DFT results

We ran ωB97M-V//r2SCAN+rVV10 on MoO2Cl2 adsorbed on a full inhibitor layer of octylphosphonic acid (bound by OctPO3H2 + OH* → PC8H18O3* + H2O; 4.1 per nm²), less one molecule per cell, on amorphous SiO2 with 4.1 OH per nm² (1.45 nm² cell) (remark: not checked against measurements; one patch of a glass that a learned potential made; the reference layer relaxed to a lower form; the slab has a lower form) and found that its molecular adsorption energy (negative if bound) is -0.44 eV.

When WF6 adsorbed on a full inhibitor layer of (dimethylamino)trimethylsilane (bound by SiMe3(NMe2) + H* → SiC3H9* + C2H7N; 2.7 per nm²) on amorphous Al2O3 with 7.2 OH per nm² (1.11 nm² cell) is calculated with optB88-vdW//r2SCAN+rVV10 (remark: not checked against measurements; one patch of a glass that a learned potential made; the slab has a lower form), the molecular adsorption energy (negative if bound) is -0.52 eV.

We ran rev-vdW-DF2//r2SCAN+rVV10 on (cyclopentadienyl)tris(dimethylamido)hafnium adsorbed on a full inhibitor layer of trimethoxy(phenyl)silane (bound by SiPh(OMe)3 + H* → SiC8H11O2* + CH4O; 2.5 per nm²), less one molecule per cell, on amorphous HfO₂ with 6.7 OH/nm² (cell footprint 1.19 nm²) (remark: not checked against measurements; one patch of a glass that a learned potential made; the reference layer relaxed to a lower form) and found that its molecular adsorption energy (negative if bound) is -0.95 eV.

We ran r2SCAN+rVV10 on Mo(CO)6 adsorbed on a full inhibitor layer of hexanethiol (bound by HexSH → C6H13S* + ½ H2; 5.6 per nm²), less one molecule per cell, on bare TiN(100) (1.78 nm² cell) (remark: not checked against measurements) and found that its molecular adsorption energy (negative if bound) is -0.55 eV.

We ran rev-vdW-DF2//r2SCAN+rVV10 on tricarbonyl(trimethylenemethane)ruthenium adsorbed on (2×1)-reconstructed Si(100) with each dimer capped by one NH₂ and one H (NH₂ groups all on the same side of the row) (cell footprint 1.18 nm²) (remark: not checked against measurements) and found that its molecular adsorption energy (negative if bound) is -0.47 eV.

We ran optB88-vdW//r2SCAN+rVV10 on MoOCl4 adsorbed on wurtzite ZnO(0001) surface hydroxylated with 5.6 OH/nm² at bridging sites (cell footprint 1.08 nm²) (remark: not checked against measurements; a lower, reacted state exists; includes a rearrangement of the surface; the polar slab has an unscreened field) and found that its molecular adsorption energy (negative if bound) is -3.34 eV.

We ran r2SCAN+rVV10 on MoCl5 adsorbed on W(110) with a (2×1) overlayer of 0.5 ML O in threefold hollow sites (cell footprint 1.13 nm²) (remark: not checked against measurements) and found that its molecular adsorption energy (negative if bound) is -2.44 eV.

We ran optB88-vdW//r2SCAN+rVV10 on MoOCl4 adsorbed on Ru(0001), with a full layer of H in fcc hollows (1.01 nm² cell) (remark: not checked against measurements; crowded by its periodic images; the adsorbed molecule is an ion) and found that its molecular adsorption energy (negative if bound) is -0.98 eV.

When (1-ethyl-1,4-cyclohexadiene)(ethylbenzene)ruthenium adsorbed on amorphous Si₃N₄ with 4.3 × 10¹⁴ F/cm² and 4.3 × 10¹⁴ NH/cm² (cell footprint 1.16 nm²) is calculated with ωB97M-V//r2SCAN+rVV10 (remark: not checked against measurements; crowded by its periodic images; one patch of a glass that a learned potential made; the slab has a lower form), the molecular adsorption energy (negative if bound) is -1.11 eV.

When HfCl4 adsorbed on a full inhibitor layer of butylphosphonic acid (bound by BuPO3H2 → PC4H10O3* + ½ H2; 4.8 per nm²) on bare Pt(111) (1.67 nm² cell) is calculated with optB88-vdW//r2SCAN+rVV10 (remark: not checked against measurements; includes a rearrangement of the surface), the molecular adsorption energy (negative if bound) is -0.95 eV.

When tricarbonyl(trimethylenemethane)ruthenium adsorbed on a full inhibitor layer of (dimethylamino)trimethylsilane (bound by SiMe3(NMe2) + H* → SiC3H9* + C2H7N; 2.8 per nm²), less one molecule per cell, on wurtzite-structure (B4) CoO(0001) with 5.7 bridging OH per nm², standing in for the native oxide of cobalt (cell footprint 1.40 nm²) is calculated with optB88-vdW//r2SCAN+rVV10 (remark: not checked against measurements; this method nearly closes the oxide's gap), the molecular adsorption energy (negative if bound) is -0.96 eV.

When (cyclopentadienyl)tris(dimethylamido)hafnium adsorbed on Si₀.₅Ge₀.₅(100)-(2×1) with the dangling bond of each dimer atom saturated by one H (cell footprint 1.22 nm²) is calculated with r2SCAN+rVV10 (remark: not checked against measurements; one random arrangement of the alloy), the molecular adsorption energy (negative if bound) is -0.67 eV.